gas-phase dissociation SMe⁻ → H2CS + H⁻, parent molecule: methanethiyl radical by ωB97M-V//ωB97X-D3(BJ) (remark: not checked against measurements) => E_diss at 0 K 3.26 eV
gas-phase dissociation InHEt⁻ → InEt + H⁻ by ωB97M-V//ωB97X-D3(BJ) (remark: not checked against measurements) => E_diss at 0 K 2.00 eV
the gas-phase dissociation MoO2MeCl⁺ (rearranged) → MoO2Cl + CH3⁺ by ωB97M-V//ωB97X-D3(BJ) (remark: not checked against measurements) => E_diss at 0 K 3.38 eV
gas-phase unimolecular decomposition of the HOF cation to OF + H⁺ by ωB97M-V//ωB97X-D3(BJ) (remark: not checked against measurements) => E_diss at 0 K 5.07 eV
the gas-phase dissociation MnOF2⁺ → MnOF⁺ + F by ωB97M-V//ωB97X-D3(BJ) (remark: not checked against measurements; spin-contaminated) => E_diss at 0 K 2.85 eV
CClBr2⁻ + H dissociation channel of gas-phase CHClBr2⁻ (a loose complex of fragments) by ωB97M-V//ωB97X-D3(BJ) (remark: not checked against measurements) => E_diss at 0 K 3.02 eV
the gas-phase dissociation SbI⁺ → Sb⁺ + I by ωB97M-V//ωB97X-D3(BJ) (remark: not checked against measurements; an atom's spin-orbit lowering may be too small) => E_diss at 0 K 2.57 eV
gas-phase reaction WF2(NH2)⁻ → WF(NH2)⁻ + F by ωB97M-V//ωB97X-D3(BJ) (remark: not checked against measurements) => E_diss at 0 K 5.61 eV
gas-phase dissociation Si(OMe)3(OtBu)⁺ → Si(OMe)3 + OtBu⁺ (rearranged) by ωB97M-V//ωB97X-D3(BJ) (remark: not checked against measurements) => E_diss at 0 K 2.14 eV
gas-phase dissociation HCOOMe⁻ (in loosely held pieces) → CH2OCHO⁻ + H, parent molecule: methyl formate by ωB97M-V//ωB97X-D3(BJ) (remark: not checked against measurements; the ion is at best metastable) => E_diss at 0 K 3.20 eV
the gas-phase dissociation TaCl5(C2H4)⁻ → TaCl4(C2H4) + Cl⁻ by ωB97M-V//ωB97X-D3(BJ) (remark: not checked against measurements) => E_diss at 0 K 2.64 eV
the gas-phase dissociation Si(CF3)F2⁻ → Si(CF3)F + F⁻ by ωB97M-V//ωB97X-D3(BJ) (remark: not checked against measurements) => E_diss at 0 K 4.32 eV
gas-phase dissociation CNMe⁻ (in loosely held pieces) → CN⁻ + CH3, parent molecule: methyl isocyanide by ωB97M-V//ωB97X-D3(BJ) (remark: not checked against measurements; the ion is at best metastable; a dipole-bound anion wouldn't show in this basis) => E_diss at 0 K 0.14 eV
gas-phase dissociation ClNO2⁺ (in loosely held pieces) → NO2 + Cl⁺ by ωB97M-V//ωB97X-D3(BJ) (remark: not checked against measurements) => E_diss at 0 K 3.57 eV
gas-phase dissociation GaBr3(NCMe)⁺ → GaBr3 + MeCN⁺, NCMe: acetonitrile by ωB97M-V//ωB97X-D3(BJ) (remark: not checked against measurements) => E_diss at 0 K 3.54 eV
SiHBr3⁺ → SiBr3⁺ + H (gas phase) by ωB97M-V//ωB97X-D3(BJ) (remark: not checked against measurements) => E_diss at 0 K 0.98 eV
Sn(NH2)⁺ formation via neutral loss of NH2 from Sn(NH2)2⁺ in the gas phase by ωB97M-V//ωB97X-D3(BJ) (remark: not checked against measurements) => E_diss at 0 K 1.31 eV
gas-phase dissociation PtHMe3⁻ → PtMe3⁻ + H by ωB97M-V//ωB97X-D3(BJ) (remark: not checked against measurements) => E_diss at 0 K 1.94 eV
gas-phase reaction TaCl2Br3⁻ → TaCl2Br2⁻ + Br by ωB97M-V//ωB97X-D3(BJ) (remark: not checked against measurements; far from the other functionals) => E_diss at 0 K 3.49 eV
the gas-phase dissociation GaBr2I⁻ → GaBr2⁻ + I by ωB97M-V//ωB97X-D3(BJ) (remark: not checked against measurements) => E_diss at 0 K 1.67 eV
gas-phase dissociation MoO2Cl(NEtMe)⁻ → MoO2Cl⁻ + NEtMe by ωB97M-V//ωB97X-D3(BJ) (remark: not checked against measurements; a ground state's spin is unsure) => E_diss at 0 K 2.76 eV
gas-phase dissociation Co(allyl)(CO)3⁺ → Co(CO)3 + allyl⁺ by ωB97M-V//ωB97X-D3(BJ) (remark: not checked against measurements; the double hybrid and the other functionals disagree) => E_diss at 0 K 3.37 eV
gas-phase fragmentation pathway [VI]⁺ → [I]⁺ + V by ωB97M-V//ωB97X-D3(BJ) (remark: not checked against measurements; includes a large, rough spin-orbit shift; a ground state's spin is unsure) => E_diss at 0 K 5.92 eV
gas-phase dissociation ZnH(NHtBu)⁻ → ZnH⁻ + NHtBu by ωB97M-V//ωB97X-D3(BJ) (remark: not checked against measurements; the ion is at best metastable) => E_diss at 0 K 2.21 eV